First-principles data

Crystal & System & Theory & Remark & Transition-state energy relative to the separated reactants [eV] & Activation energy from the adsorbed state [eV] & ΔE$_{rxn}$ (separated reactants → adsorbed products) [eV] & E(separated products) − E(separated reactants) [eV] \\
\hline
non-crystalline SiO$_{2}$ with 4.1 surface OH groups per square nanometer & reaction O-H* + MoF6 → O-MoF5* + HF at a full inhibitor layer of acetic acid (bound by AcOH + OH* → C2H3O2* + H2O; 3.4 per nm²), less one molecule per cell,, 1.45 nm² periodic slab model & HSE06-D3(BJ)//r2SCAN+rVV10 & not checked against measurements; one patch of a glass that a learned potential made; the slab has a lower form & 0.57 & 0.81 & -0.62 & -0.22 \\